Computed values

compound; space group; method; net magnetic moment [μB per atom]
Ca3TeO6; R3; GGA-PBEsol; 0.00
monoclinic AsOBr; No. 11; r²SCAN+rVV10; 0.00
orthorhombic lithium beryllium phosphate; No. 33; r²SCAN+rVV10; 0.00
cubic MgZrIr₂; No. 225; LDA; 0.00